At the DFT-LDA level, CdZn$_{4}$Se$_{5}$ (I4/mmm) shows an electronic density of states near the Fermi level (within about 0.2 eV) of 0.323 states/eV per atom. According to r²SCAN, Cs$_{2}$NaNbOF$_{5}$ (I4mm) (+1% uniaxial strain along [110]) has an electronic density of states near the Fermi level (within about 0.2 eV) of 0.547 states/eV per atom, an E$_{strained}$ − E$_{unstrained}$ of 0.136 meV atom⁻¹ and an applied uniaxial stress (σ > 0 for tension) of 0.429 GPa. At the DFT-LDA level, Sn$_{2}$Pb$_{5}$Si (Pmm2) shows an electronic density of states near the Fermi level (within about 0.2 eV) of 0.233 states/eV per atom. At the r²SCAN level, MnFeF6 (R-3) (on the lattice of MnNiF6) shows an electronic density of states near the Fermi level (within about 0.2 eV) of 0.436 states/eV per atom, a spin polarisation in the vicinity of the Fermi level of 98.47 % and a largest local spin magnetic moment μ$_{spin}$ of 4.130 Bohr magnetons. According to r²SCAN, ScInGaNiO$_{6}$ (R3) has an electronic density of states near the Fermi level (within about 0.2 eV) of 0.441 states/eV per atom and a spin polarisation in the vicinity of the Fermi level of 100 %. At the optB86b-vdW level, LiMgPt$_{3}$Si (R3m) shows an electronic density of states near the Fermi level (within about 0.2 eV) of 0.321 states/eV per atom. At the TM level, Ti3VRu2Si4 (Amm2) shows an electronic density of states near the Fermi level (within about 0.2 eV) of 0.611 states/eV per atom, a spin polarisation in the vicinity of the Fermi level of 2.63 % and a largest local spin magnetic moment μ$_{spin}$ of 0.888 Bohr magnetons. At the WC level, AlB$_{2}$ (P6/mmm) (+3% uniaxial strain along [11-20]) shows an electronic density of states near the Fermi level (within about 0.2 eV) of 0.124 states/eV per atom. At the GGA-PBEsol level, La$_{2}$Ni$_{4}$ZnAl$_{3}$ (P$\bar{4}$m2) shows an electronic density of states near the Fermi level (within about 0.2 eV) of 0.791 states/eV per atom. At the r2SCAN+D3(BJ) level, Nb5Te2 (I4/mmm) (-2% biaxial strain in the (001) plane) shows an electronic density of states near the Fermi level (within about 0.2 eV) of 0.809 states/eV per atom, an E$_{strained}$ − E$_{unstrained}$ of 12.89 meV atom⁻¹ and an average of the two in-plane principal stresses (tension taken as positive) of -4.684 GPa. At the optB86b-vdW level, V$_{3}$Te$_{4}$Se$_{2}$ (P3m1) shows an electronic density of states near the Fermi level (within about 0.2 eV) of 0.481 states/eV per atom, a spin polarisation in the vicinity of the Fermi level of -0.61 % and a largest local spin magnetic moment μ$_{spin}$ of 1.126 Bohr magnetons. At the DFT-LDA level, Au5Zn3 (P4/mmm) (+1% biaxial strain in the (001) plane) shows an electronic density of states near the Fermi level (within about 0.2 eV) of 0.231 states/eV per atom.